| crystal | space group | functional | remark | alloy formation enthalpy from the P4/mmm parent compounds Hf2MoPb and Hf2WPb [meV per atom] |
|---|---|---|---|---|
| tetragonal ordered Hf2Mo0.5W0.5Pb | P4/mmm | PET-OMat-S (machine-learned potential) | doubtful: it relaxed to a cell whose proportions differ from the given one's by over 8% | 1.793 |